{"formula": "Ca2O16RbTh2Ti4V", "sg": "C2/c", "xc": "r²SCAN", "density [g/cm³]": 5.64, "energy above competing phases [meV/atom]": 45, "cohesive energy [eV/atom]": 6.70}
{"formula": "Cu2Hf3Ir3Sb3Sc2Sn2", "sg": "R3m", "xc": "r²SCAN", "volume [Å³ per atom]": 20.5}
{"formula": "aluminum trifluoride (AlF3)", "sg": "Pm-3m", "observed": "AlF3 (R-3c): formation enthalpy = -1504 kJ/mol (298 K)", "xc": "r²SCAN", "formation energy [eV per atom]": -3.88}
{"formula": "As3Cu2ScZr (0001) surface", "sg": "R3m", "xc": "r²SCAN", "surface energy [J/m²]": 0.64}
{"formula": "delafossite CoCuO2 (01-12) surface", "sg": "R-3m", "case": "on: cation", "xc": "r²SCAN", "adsorption energy of CO on a metal or metalloid ion [eV]": -1.22, "adsorption energy of H2O on a metal or metalloid ion [eV]": -1.01, "adsorption energy of CO on a metal or metalloid ion less that of H2O [eV]": -0.22}
{"formula": "O29Rb16W7", "sg": "P1", "xc": "r²SCAN", "formation energy [eV per atom]": -2.27}
{"formula": "AgHfInS4", "sg": "P4122", "xc": "r2SCAN+rVV10", "density [g/cm³]": 5.60, "energy above competing phases [meV/atom]": 96, "cohesive energy [eV/atom]": 4.54}
{"formula": "Ba3KO10Sn2Ta", "sg": "I4mm", "xc": "r²SCAN", "volume [Å³ per atom]": 14.7}
{"formula": "dithionitronium hexafluoroarsenate ((NS2)(AsF6))", "sg": "C2/m", "xc": "r2SCAN+rVV10", "volume [Å³ per atom]": 15.1}
{"formula": "Ti4Nb2CdB10S2", "sg": "P-6m2", "xc": "r²SCAN", "density [g/cm³]": 5.27, "energy above competing phases [meV/atom]": 34, "cohesive energy [eV/atom]": 6.31, "states at Fermi level [per eV per atom]": 0.19}
{"formula": "O22Ta7Y3", "sg": "P312", "case": "ion: Cu, by: interstitial, directions: 1", "xc": "a learned potential (on structures that it relaxed and DFT didn't)", "remark": "here with no correction for the supercell's size", "migration barrier for interstitial Cu along the easiest path, by a learned potential [eV]": 1.69}
{"formula": "Cs2Te2Zn", "sg": "C2/m", "xc": "r2SCAN+rVV10", "volume [Å³ per atom]": 44.5}